DFT results

compound & symmetry & system & method & remark & result \\
\hline
diamond cubic Si & Fd-3m & interstitial Hf, charge +1, spin 3/2, about Td symmetry, nucleus: Si with 4 Si at 2.35 to 2.36 Å, 5.96 Å from the atom with the most spin, mean of 12 alike & PBEsol on HSE06 geometries & - & net unpaired spin inside the atomic Voronoi polyhedron 0.011 electrons \\
zinc-blende SiGe & F-43m & vacancy of Ge next to interstitial F, an ordered alloy, charge -1, spin 1, about Cs symmetry, nucleus: Si with 4 Ge at 2.40 Å, 6.09 Å from the atom with the most spin, mean of 2 alike & PBEsol on HSE06 geometries & - & net unpaired spin inside the atomic Voronoi polyhedron 0.016 electrons \\
α-quartz SiO$_{2}$ & - & Mg-P pair (Mg$_{Si}$–P$_{Si}$), charge 0, spin 1/2, about C1 symmetry, nucleus: Si with 4 O at 1.58 to 1.64 Å, 4.02 Å from the atom with the most spin & r²SCAN on HSE06 geometries & HSE06, which gave the structure, may spread the hole too far & net unpaired spin inside the atomic Voronoi polyhedron 0.000 electrons \\
hexagonal GaN & - & Fe-vacancy pair (Fe$_{Ga}$–V$_{N}$), charge +1, spin 5/2, about Cs symmetry, nucleus: Fe with 3 N at 1.93 to 1.94 Å, part of the defect and with the most spin & DFT-HSE06 & - & net unpaired spin inside the atomic Voronoi polyhedron 4.079 electrons; s contribution to the site's PAW-sphere spin magnetisation 0.024 electrons; integrated p spin density inside the atomic PAW sphere 0.085 electrons; integrated d spin density inside the atomic PAW sphere 3.862 electrons \\
4H-SiC & P6$_{3}$mc, no. 186 & C self-interstitial (C$_{i}$), 4H polytype, charge -1, spin 1/2, about Cs symmetry, nucleus: Si with 4 C at 1.78 to 1.90 Å, 2.53 Å from the atom with the most spin, mean of 2 alike & DFT-HSE06 & - & net unpaired spin inside the atomic Voronoi polyhedron 0.035 electrons; s contribution to the site's PAW-sphere spin magnetisation 0.011 electrons; integrated p spin density inside the atomic PAW sphere 0.018 electrons; integrated d spin density inside the atomic PAW sphere 0.007 electrons \\
hafnium zirconium oxide (HfZrO$_{4}$) & Pc, no. 7 & N-vacancy pair (N$_{O}$–V$_{O}$), polar orthorhombic phase, Hf and Zr in alternate (001) planes, charge 0, spin 1/2, on the O site with 1 Hf and 2 Zr at a mean 2.11 Å and the O site with 2 Hf and 2 Zr at a mean 2.19 Å, about C1 symmetry, nucleus: N with 2 Zr at 2.07 to 2.23 Å and 2 Hf at 2.13 to 2.15 Å, part of the defect, 4.47 Å from the atom with the most spin & r²SCAN on HSE06 geometries & - & net unpaired spin inside the atomic Voronoi polyhedron 0.060 electrons \\
rutile SnO$_{2}$ & P4$_{2}$/mnm, no. 136 & Si atom occupying a Sn lattice site (Si$_{Sn}$), charge +1, spin 1/2, about C2v symmetry, nucleus: Sn with 6 O at 2.05 to 2.14 Å, 4.13 Å from the atom with the most spin, mean of 4 alike & PBEsol on HSE06 geometries & - & net unpaired spin inside the atomic Voronoi polyhedron -0.001 electrons \\
β-Si3N4 & P63/m & Ge on N's site, charge 0, spin 1/2, on the N site with 3 Si at a mean 1.73 Å, about C3h symmetry, nucleus: Si with 4 N at 1.71 to 1.74 Å, 4.4 Å from the atom with the most spin, mean of 6 alike & DD-PBE0 on HSE06 geometries & this charge is never the stable one & net unpaired spin inside the atomic Voronoi polyhedron 0.002 electrons \\
monoclinic HfO$_{2}$ & P2$_{1}$/c, no. 14 & interstitial B (B$_{i}$), charge 0, spin 1/2, about C1 symmetry, nucleus: O with 1 B at 1.50 Å and 3 Hf at 2.11 to 2.35 Å, 1.5 Å from the atom with the most spin & r²SCAN on HSE06 geometries & this charge is never the stable one & net unpaired spin inside the atomic Voronoi polyhedron 0.073 electrons \\
zircon-type HfSiO$_{4}$ & - & H-H pair (H$_{i}$–H$_{i}$), charge -1, spin 1/2, about C2 symmetry, nucleus: Si with 4 O at 1.63 to 1.64 Å, 2.22 Å from the atom with the most spin, mean of 2 alike & PBEsol on HSE06 geometries & this charge is never the stable one & net unpaired spin inside the atomic Voronoi polyhedron 0.008 electrons \\
C & Fd-3m & Ti on C's site, charge -1, spin 1/2, about D2d symmetry, nucleus: C with 4 C at 1.54 to 1.56 Å, 2.96 Å from the atom with the most spin, mean of 4 alike & r²SCAN on HSE06 geometries & - & net unpaired spin inside the atomic Voronoi polyhedron 0.000 electrons \\
sinoite (Si$_{2}$N$_{2}$O) & - & vacancy on the N sublattice (V$_{N}$), charge -2, spin 1/2, about C1 symmetry, nucleus: Si with 1 O at 1.68 Å, 2 N at 1.78 to 1.82 Å and 1 Si at 2.36 Å, 2.36 Å from the atom with the most spin & DFT-HSE06 & - & net unpaired spin inside the atomic Voronoi polyhedron 0.138 electrons; s contribution to the site's PAW-sphere spin magnetisation 0.004 electrons; integrated p spin density inside the atomic PAW sphere 0.016 electrons; integrated d spin density inside the atomic PAW sphere 0.014 electrons \\
diamond-cubic Ge & Fd-3m, no. 227 & Ge self-interstitial (Ge$_{i}$), at the measured lattice, charge +1, spin 1/2, about Cs symmetry, nucleus: Ge with 4 Ge at 2.41 to 2.44 Å, 7.33 Å from the atom with the most spin & DFT-HSE06 & this charge is never the stable one & net unpaired spin inside the atomic Voronoi polyhedron 0.028 electrons; s contribution to the site's PAW-sphere spin magnetisation 0.003 electrons; integrated p spin density inside the atomic PAW sphere 0.014 electrons; integrated d spin density inside the atomic PAW sphere 0.001 electrons \\
alpha-Al$_{2}$O$_{3}$ & R-3c, no. 167 & C-vacancy pair (C$_{Al}$–V$_{Al}$), charge 0, spin 1, about C1 symmetry, nucleus: C with 3 O at 1.28 to 1.29 Å, part of the defect, 6.52 Å from the atom with the most spin & r²SCAN on HSE06 geometries & the ground state is unsure & net unpaired spin inside the atomic Voronoi polyhedron -0.001 electrons \\
zincblende GaAs & - & F atom occupying an As lattice site (F$_{As}$), charge +1, spin 1/2, about Cs symmetry, nucleus: Ga with 3 As at 2.45 to 2.48 Å, with the most spin & DFT-HSE06 & this charge is never the stable one & net unpaired spin inside the atomic Voronoi polyhedron 0.407 electrons; s contribution to the site's PAW-sphere spin magnetisation 0.097 electrons; integrated p spin density inside the atomic PAW sphere 0.196 electrons; integrated d spin density inside the atomic PAW sphere -0.001 electrons \\